Simulation summary

| compound | space group | system | theory | remark | result |
|---|---|---|---|---|---|
| Rh-Al compound RhAl | Pm-3m, #221 | Ag dissolved, Δμ_i ≤ 0 and vacancy E_f ≥ 0 as the only bounds on the rich limits, no limits from other compounds | RPBE on r2SCAN geometries | the same calculation in r2SCAN missed its lab check | equilibrium activation energy for diffusion by the Al vacancy mechanism, relative to its most stable site (Rh-rich limit) 2.40 eV; activation energy for Al-vacancy-mediated diffusion at equilibrium under Al-rich conditions, referenced to the most stable site 4.98 eV |
| one Mo adatom at the triangular-microfaceted B step of the Pd(111) surface | - | - | transition-state theory on PBEsol | the same calculation in r2SCAN+rVV10 missed its lab check on barriers; the adatom is metastable, as it's lower once it enters or rearranges the surface; the program warned about an electronic state; functionals disagree on its spin; only a scale, as the barrier is under 3 kT | per-path rate constant for adatom hopping on the terrace at 25 °C 5.4e+11 s⁻¹; per-path rate constant for adatom hopping on the terrace at 100 °C 8.2e+11 s⁻¹; per-path rate constant for adatom hopping on the terrace at 250 °C 1.3e+12 s⁻¹; per-path rate constant for adatom hopping on the terrace at 400 °C 1.7e+12 s⁻¹ |
| amorphous indium-zinc oxide (5:1 In:Zn) | - | O atom (bonded to 3 In and 1 Zn; 2.72 Å from the defect) at an O vacancy holding two H (charge 0; as two H on metals; the missing O was bonded to 2 In and 1 Zn; nearest metals Zn at 2.0 Å, In at 2.2 Å, In at 2.5 Å, Zn at 2.7 Å and In at 3.5 Å) | HSE06 on r2SCAN geometries | such values missed their lab check; a learned potential made the glass; includes a lasting rearrangement of the glass | ¹⁷O QCC (C_Q) 2.17 MHz |
| amorphous Ga-Zn oxide (Ga:Zn = 1:1) | - | Zn atom (bonded to 4 O; 2.69 Å from the defect) at interstitial H (charge +1; as a hydroxyl; nearest metals Zn at 2.3 Å, Ga at 2.3 Å, Zn at 2.4 Å, Ga at 2.6 Å and Ga at 2.6 Å) | HSE06 on r2SCAN geometries | such values missed their lab check; a learned potential made the glass; the sign means little, as η is near 1 | C_Q (e²qQ/h) of ⁶⁷Zn 29.5 MHz |